* CdZn3SO3 (Pm), under biaxial strain of +1.5% in the (001) plane: r²SCAN average volume per atom 15.1 Å3/atom
* SrLaNi2S6 (Fm-3m): PET-OMat-S (machine-learned potential) bulk modulus 84 GPa
* SnSi2 (P3m1), under biaxial strain of -1.2% in the (0001) plane: GFN1-xTB (tight binding) strain energy 2.644 meV/atom, average in-plane stress (tensile positive) -1.000 GPa
* SrCaAl4Si4 (P2/m), -3% biaxial strain in the (001) plane: RPBE average volume per atom 21.4 Å3/atom